DFT results

transition-state theory on HSE06-D3(BJ)//r²SCAN+rVV10 with a ωB97M-V cluster correction gives the reaction N-H* + GeH4 → N-GeH3* + H2 (first ligand exchange) on (0001)-oriented beta-Si<sub>3</sub>N<sub>4</sub> with surface concentrations of 6.0 NH<sub>2</sub>/nm2 and 6.0 NH/nm2 (cell area 1.50 nm²) (remark: r2SCAN+rVV10 missed its lab check on barriers) a log10 of the rate constant (s⁻¹) for reaction from the adsorbed state at 300 °C of -5.3 and a log10 of the rate constant (s⁻¹) for reaction from the adsorbed state at 400 °C of -2.9.
transition-state theory on r²SCAN+rVV10 gives the reaction O-Al(iBu)2* → O-AlH(iBu)* + Me2C=CH2 (β-hydride elimination; following O-H* + Al(iBu)3 → O-Al(iBu)2* + isobutane; the grafted Al is bonded to one O and one OH of the surface) on α-cristobalite SiO<sub>2</sub>(101) surface with 4.9 single silanol groups/nm² (cell area 1.63 nm²) (remark: not checked against measurements; a higher saddle may lie on the way; the products lie above the transition state) a decadic logarithm of the unimolecular rate constant in s⁻¹ for barrier crossing at 100 °C of -7.9, a decadic logarithm of the unimolecular rate constant in s⁻¹ for barrier crossing at 200 °C of -3.4, a decadic logarithm of the unimolecular rate constant in s⁻¹ for barrier crossing at 300 °C of -0.4 and a decadic logarithm of the unimolecular rate constant in s⁻¹ for barrier crossing at 400 °C of 1.7.
transition-state theory on HSE06-D3(BJ)//r²SCAN+rVV10 predicts that the reaction Ge-H* + ZrCl4 → Ge-ZrCl3* + HCl (ligand exchange on a hydrogen-ended surface) on germanium (100)-(2×1) surface, dimer dangling bonds each saturated by one H (1.28 nm² supercell) (remark: not checked against measurements; the products lie above the transition state) has a log10 of the rate constant in s⁻¹ from the adsorbed state at 300 °C of 1.1 and a log10 of the rate constant in s⁻¹ from the adsorbed state at 400 °C of 2.9.
transition-state theory on r²SCAN+rVV10 predicts that the etch step (*Ge)SiCl3 + Cl(g) → *Ge• + SiCl4(g) (Cl• breaking the last Si-Ge back bond, from the Si side; once the site has reacted with 2 Cl2) on Si<sub>0.5</sub>Ge<sub>0.5</sub>(100)(2×1) with one Cl per dimer atom (at a site where one Si atom starts bonded to Cl at 2.07, Cl at 2.07, Cl at 2.09, Cl at 2.68, Ge at 2.55 Å, 1.22 nm² cell) (remark: this method missed its lab check on barriers; includes the strain of a crowded layer; one random arrangement of the alloy; semilocal DFT tends to lower or remove radicals' barriers) has a log10 of the rate constant (s⁻¹) from the adsorbed state at 25 °C of 5.8, a log10 of the rate constant (s⁻¹) from the adsorbed state at 250 °C of 8.7 and a log10 of the rate constant (s⁻¹) from the adsorbed state at 600 °C of 10.2.
transition-state theory on r²SCAN+rVV10 gives the etch step (*Si)2(*SiI)SiI → the surface without it + SiI2(g) (SiI2 leaving, with its neighbour's I) on Si(100)-(2×1) slab fully I-capped at the dimers, one I per dimer atom (1.18 nm² supercell) (remark: this method missed its lab check on barriers; for the first to leave a perfect terrace; includes the strain of a crowded layer; the products lie above the transition state; the saddle may be that of another motion) a log10(k [s⁻¹]) of the activated step at 25 °C of -58.8, a log10(k [s⁻¹]) of the activated step at 250 °C of -27.2 and a log10(k [s⁻¹]) of the activated step at 600 °C of -10.4.
transition-state theory on r²SCAN+rVV10 gives the reaction O-H* + AlMe2Cl → O-AlMeCl* + CH4 (first ligand exchange) on amorphous HfO<sub>2</sub> with 6.7 × 10¹⁴ OH groups/cm² (cell area 1.19 nm²) (remark: this method missed its lab check on barriers; one patch of a glass that a learned potential made; other bonds change too) a log10 of the rate constant (s⁻¹) for reaction from the adsorbed state at 100 °C of 4.5, a log10 of the rate constant (s⁻¹) for reaction from the adsorbed state at 200 °C of 6.2, a log10 of the rate constant (s⁻¹) for reaction from the adsorbed state at 300 °C of 7.3 and a log10 of the rate constant (s⁻¹) for reaction from the adsorbed state at 400 °C of 8.1.
transition-state theory on r²SCAN+rVV10 gives the reaction O-H* + InCp → O-In* + CpH (first ligand exchange) on hydroxylated α-Al<sub>2</sub>O<sub>3</sub>(0001) surface bearing 15.3 bridging OH per nm² (cell area 1.37 nm²) (remark: this method missed its lab check on barriers) a log10 of the rate constant (s⁻¹) for reaction from the adsorbed state at 300 °C of 3.0 and a log10 of the rate constant (s⁻¹) for reaction from the adsorbed state at 400 °C of 4.5.
transition-state theory on RPBE//r²SCAN+rVV10 predicts that the reaction OH* + H* → O* + H2(g) (elimination from an adsorbed fragment; the group's H leaves with the other site's H, and its O atom bonds to that site) at two bonded surface atoms (Al-OH and N-H) on otherwise clean AlN(10-10) surface (cell area 1.23 nm²) (remark: not checked against measurements; its electronic state is in doubt) has a decadic logarithm of the unimolecular rate constant in s⁻¹ for barrier crossing at 1100 °C of -3.7, a decadic logarithm of the unimolecular rate constant in s⁻¹ for barrier crossing at 1350 °C of -1.2 and a decadic logarithm of the unimolecular rate constant in s⁻¹ for barrier crossing at 1600 °C of 0.7.